First-principles data

Crystal & Space group & Functional & Density of states within about 0.2 eV of the Fermi level [states/eV per atom] & Spin polarisation near the Fermi level [%] & Largest spin moment on one atom [μB] \\
\hline
cubic PbFe$_2$SnO$_6$ & Fm$\bar{3}$m, #225 & DFT (LDA) & 0.369 & 6.39 & 2.908 \\
tetragonal PrBi$_2$O$_4$I & P4/mmm, #123 & DFT-r2SCAN & 0.120 & 83.94 & 1.887 \\